First-principles data

## Ba<sub>7</sub>Bi<sub>2</sub>SbO<sub>2</sub> (I4/mmm)
r2SCAN+rVV10 results
V<sub>zz</sub> at the Bi nucleus: -11.9 ×10²¹ V/m²
(V<sub>xx</sub> − V<sub>yy</sub>)/V<sub>zz</sub> at the Bi site: 0.00
abs(C<sub>Q</sub>) for Bi: 121 MHz
max. NQR freq. (Bi): 20.2 MHz
V<sub>zz</sub> at the O nucleus: 2.42 ×10²¹ V/m²
(V<sub>xx</sub> − V<sub>yy</sub>)/V<sub>zz</sub> at the O site: 0.00

## SrAuZn<sub>3</sub> intermetallic (I4mm)
r2SCAN results
V<sub>zz</sub> at the Sr nucleus: 3.32 ×10²¹ V/m²
(V<sub>xx</sub> − V<sub>yy</sub>)/V<sub>zz</sub> at the Sr site: 0.00
abs(C<sub>Q</sub>) for Sr: 24.5 MHz
max. NQR freq. (Sr): 4.09 MHz

## CaGaN (P4/nmm)
r2SCAN results
V<sub>zz</sub> at the Ca nucleus: 2.96 ×10²¹ V/m²
(V<sub>xx</sub> − V<sub>yy</sub>)/V<sub>zz</sub> at the Ca site: 0.00
abs(C<sub>Q</sub>) for Ca: 2.92 MHz
max. NQR freq. (Ca): 0.625 MHz
V<sub>zz</sub> at the Ga nucleus: -19.3 ×10²¹ V/m²
(V<sub>xx</sub> − V<sub>yy</sub>)/V<sub>zz</sub> at the Ga site: 0.00

## MgRhIr2B (P4/mmm)
r2SCAN results
V<sub>zz</sub> at the B nucleus: 0.36 ×10²¹ V/m²
(V<sub>xx</sub> − V<sub>yy</sub>)/V<sub>zz</sub> at the B site: 0.00
abs(C<sub>Q</sub>) for B: 0.356 MHz
max. NQR freq. (B): 0.178 MHz

## cesium lead actinium selenide CsPbAcSe<sub>3</sub> (P2<sub>1</sub>/m)
r2SCAN+rVV10 results
V<sub>zz</sub> at the Ac nucleus: 11.6 ×10²¹ V/m²
(V<sub>xx</sub> − V<sub>yy</sub>)/V<sub>zz</sub> at the Ac site: 0.35

## SrScO(BO3) (Pnma)
r2SCAN results
V<sub>zz</sub> at the Sr nucleus: 7.63 ×10²¹ V/m²
(V<sub>xx</sub> − V<sub>yy</sub>)/V<sub>zz</sub> at the Sr site: 0.85
abs(C<sub>Q</sub>) for Sr: 56.3 MHz
max. NQR freq. (Sr): 8.82 MHz
V<sub>zz</sub> at the Sc nucleus: 5.06 ×10²¹ V/m²
(V<sub>xx</sub> − V<sub>yy</sub>)/V<sub>zz</sub> at the Sc site: 0.21

## Cr<sub>2</sub>OSe (P2<sub>1</sub>/m)
r2SCAN results
V<sub>zz</sub> at the O nucleus: 1.08 ×10²¹ V/m²
(V<sub>xx</sub> − V<sub>yy</sub>)/V<sub>zz</sub> at the O site: 0.52
abs(C<sub>Q</sub>) for O: 0.667 MHz
max. NQR freq. (O): 0.191 MHz
V<sub>zz</sub> at the Se nucleus: -5.52 ×10²¹ V/m²
(V<sub>xx</sub> − V<sub>yy</sub>)/V<sub>zz</sub> at the Se site: 0.40

## hafnium gallium carbide Hf<sub>10</sub>Ga<sub>6</sub>C (P-31m)
r2SCAN results
V<sub>zz</sub> at the Ga nucleus: 6.10 ×10²¹ V/m²
(V<sub>xx</sub> − V<sub>yy</sub>)/V<sub>zz</sub> at the Ga site: 0.05
abs(C<sub>Q</sub>) for Ga: 25.2 MHz
max. NQR freq. (Ga): 12.6 MHz
V<sub>zz</sub> at the C nucleus: -0.25 ×10²¹ V/m²
(V<sub>xx</sub> − V<sub>yy</sub>)/V<sub>zz</sub> at the C site: 0.00

## Ba2GaPuS5 (Cmc21)
r2SCAN+rVV10 results
V<sub>zz</sub> at the Ga nucleus: -5.78 ×10²¹ V/m²
(V<sub>xx</sub> − V<sub>yy</sub>)/V<sub>zz</sub> at the Ga site: 0.24
abs(C<sub>Q</sub>) for Ga: 23.9 MHz
max. NQR freq. (Ga): 12.1 MHz

## ScCo<sub>2</sub> intermetallic (P6<sub>3</sub>/mmc)
r2SCAN results
V<sub>zz</sub> at the Sc nucleus: -0.30 ×10²¹ V/m²
(V<sub>xx</sub> − V<sub>yy</sub>)/V<sub>zz</sub> at the Sc site: 0.00
abs(C<sub>Q</sub>) for Sc: 1.58 MHz
max. NQR freq. (Sc): 0.338 MHz

## FePd<sub>5</sub>Cu<sub>2</sub> intermetallic (Fmm2)
r2SCAN results
V<sub>zz</sub> at the Fe nucleus: -0.63 ×10²¹ V/m²
(V<sub>xx</sub> − V<sub>yy</sub>)/V<sub>zz</sub> at the Fe site: 0.80
V<sub>zz</sub> at the Cu nucleus: -0.99 ×10²¹ V/m²
(V<sub>xx</sub> − V<sub>yy</sub>)/V<sub>zz</sub> at the Cu site: 0.97
abs(C<sub>Q</sub>) for Cu: 5.24 MHz
max. NQR freq. (Cu): 3.00 MHz

## Ni<sub>2</sub>O(SO<sub>4</sub>) (I4<sub>1</sub>/amd)
r2SCAN+U results
V<sub>zz</sub> at the Ni nucleus: -12.8 ×10²¹ V/m²
(V<sub>xx</sub> − V<sub>yy</sub>)/V<sub>zz</sub> at the Ni site: 0.01
abs(C<sub>Q</sub>) for Ni: 50.3 MHz
max. NQR freq. (Ni): 25.2 MHz
V<sub>zz</sub> at the S nucleus: 1.05 ×10²¹ V/m²
(V<sub>xx</sub> − V<sub>yy</sub>)/V<sub>zz</sub> at the S site: 0.00

## Rb<sub>4</sub>SiS<sub>4</sub> (P4<sub>2</sub>/nmc)
r2SCAN+rVV10 results
V<sub>zz</sub> at the S nucleus: 11.8 ×10²¹ V/m²
(V<sub>xx</sub> − V<sub>yy</sub>)/V<sub>zz</sub> at the S site: 0.22
abs(C<sub>Q</sub>) for S: 19.9 MHz
max. NQR freq. (S): 10.0 MHz

## Sb2AsSe (Cm)
r2SCAN+rVV10 results
V<sub>zz</sub> at the As nucleus: -4.84 ×10²¹ V/m²
(V<sub>xx</sub> − V<sub>yy</sub>)/V<sub>zz</sub> at the As site: 0.54
abs(C<sub>Q</sub>) for As: 36.4 MHz
max. NQR freq. (As): 19.1 MHz
V<sub>zz</sub> at the Se nucleus: 9.68 ×10²¹ V/m²
(V<sub>xx</sub> − V<sub>yy</sub>)/V<sub>zz</sub> at the Se site: 0.16

## K<sub>2</sub>SeS<sub>2</sub>O<sub>6</sub> (P2<sub>1</sub>/c)
r2SCAN results
V<sub>zz</sub> at the Se nucleus: -60.4 ×10²¹ V/m²
(V<sub>xx</sub> − V<sub>yy</sub>)/V<sub>zz</sub> at the Se site: 0.38

## La<sub>8</sub>Ge<sub>5</sub>Te (I-4)
r2SCAN results
V<sub>zz</sub> at the Te nucleus: 6.35 ×10²¹ V/m²
(V<sub>xx</sub> − V<sub>yy</sub>)/V<sub>zz</sub> at the Te site: 0.00

## rubidium iron fluoride Rb<sub>2</sub>FeF<sub>5</sub> (Pnma)
r2SCAN+U results
V<sub>zz</sub> at the Fe nucleus: -3.46 ×10²¹ V/m²
(V<sub>xx</sub> − V<sub>yy</sub>)/V<sub>zz</sub> at the Fe site: 0.57

## Yb<sub>3</sub>Co intermetallic (Pnma)
r2SCAN results
V<sub>zz</sub> at the Co nucleus: 1.20 ×10²¹ V/m²
(V<sub>xx</sub> − V<sub>yy</sub>)/V<sub>zz</sub> at the Co site: 0.65
abs(C<sub>Q</sub>) for Co: 12.1 MHz
max. NQR freq. (Co): 2.49 MHz

## nickel chromium telluride NiCr<sub>2</sub>Te<sub>6</sub> (P-31m)
r2SCAN+rVV10 results
V<sub>zz</sub> at the Ni nucleus: 1.02 ×10²¹ V/m²
(V<sub>xx</sub> − V<sub>yy</sub>)/V<sub>zz</sub> at the Ni site: 0.00
abs(C<sub>Q</sub>) for Ni: 4.00 MHz
max. NQR freq. (Ni): 2.00 MHz
V<sub>zz</sub> at the Cr nucleus: 0.90 ×10²¹ V/m²
(V<sub>xx</sub> − V<sub>yy</sub>)/V<sub>zz</sub> at the Cr site: 0.00

## BaInOsO6 (P312)
r2SCAN results
V<sub>zz</sub> at the Ba nucleus: 0.98 ×10²¹ V/m²
(V<sub>xx</sub> − V<sub>yy</sub>)/V<sub>zz</sub> at the Ba site: 0.01
abs(C<sub>Q</sub>) for Ba: 5.60 MHz
max. NQR freq. (Ba): 2.80 MHz
V<sub>zz</sub> at the In nucleus: 4.62 ×10²¹ V/m²
(V<sub>xx</sub> − V<sub>yy</sub>)/V<sub>zz</sub> at the In site: 0.14

## copper cadmium iodide Cu<sub>2</sub>CdI<sub>4</sub> (P-42m)
r2SCAN+rVV10 results
V<sub>zz</sub> at the I nucleus: -26.6 ×10²¹ V/m²
(V<sub>xx</sub> − V<sub>yy</sub>)/V<sub>zz</sub> at the I site: 0.56
abs(C<sub>Q</sub>) for I: 442 MHz
max. NQR freq. (I): 126 MHz

## ScGeSi (Cmcm)
r2SCAN results
V<sub>zz</sub> at the Sc nucleus: -0.58 ×10²¹ V/m²
(V<sub>xx</sub> − V<sub>yy</sub>)/V<sub>zz</sub> at the Sc site: 0.28
abs(C<sub>Q</sub>) for Sc: 3.09 MHz
max. NQR freq. (Sc): 0.657 MHz
V<sub>zz</sub> at the Ge nucleus: -10.9 ×10²¹ V/m²
(V<sub>xx</sub> − V<sub>yy</sub>)/V<sub>zz</sub> at the Ge site: 0.04

## YMnGa4 (Cmcm)
r2SCAN results
V<sub>zz</sub> at the Y nucleus: -1.91 ×10²¹ V/m²
(V<sub>xx</sub> − V<sub>yy</sub>)/V<sub>zz</sub> at the Y site: 0.46
V<sub>zz</sub> at the Mn nucleus: -3.21 ×10²¹ V/m²
(V<sub>xx</sub> − V<sub>yy</sub>)/V<sub>zz</sub> at the Mn site: 0.24
abs(C<sub>Q</sub>) for Mn: 25.7 MHz
max. NQR freq. (Mn): 7.61 MHz

## RaGdMn2O5 (P4/mmm)
r2SCAN+U results
V<sub>zz</sub> at the Ra nucleus: 24.6 ×10²¹ V/m²
(V<sub>xx</sub> − V<sub>yy</sub>)/V<sub>zz</sub> at the Ra site: 0.00
V<sub>zz</sub> at the Gd nucleus: -0.81 ×10²¹ V/m²
(V<sub>xx</sub> − V<sub>yy</sub>)/V<sub>zz</sub> at the Gd site: 0.00
abs(C<sub>Q</sub>) for Gd: 25.0 MHz
max. NQR freq. (Gd): 12.5 MHz